Computed values

| crystal | system | functional | remark | result |
|---|---|---|---|---|
| N-on-O substitutional defect near the amorphous HfO2/amorphous InGaZn4O7 heterointerface | 6.5 Å into the amorphous InGaZn4O7 from interface 2, at a site bonded to 1 Ga + 1 In + 2 Zn | HSE06 hybrid DFT | one site in one model; this method missed its lab check | isotropic 14N hyperfine splitting constant of the atom bearing the most spin density, in the +4 charge state 15.5 MHz |
| defect complex of an oxygen vacancy and an added nitrogen atom near the a-SiO2/a-InGaZnO4 heterointerface (model 2) | 0.5 Å into the amorphous InGaZnO4 from interface 1 | HSE06 hybrid DFT | one site in one model; this method missed its lab check | isotropic 14N hyperfine splitting constant of the atom bearing the most spin density, in the +4 charge state 40.8 MHz |
| O vacancy with added N near the interface of amorphous Al2O3 on monolayer MoS2 | 1.5 Å into the amorphous Al2O3 from interface 1 | HSE06+D3(BJ) | one site in one model; this method missed its lab check | isotropic 14N hyperfine splitting constant of the atom bearing the most spin density, in the 0 charge state 29.3 MHz |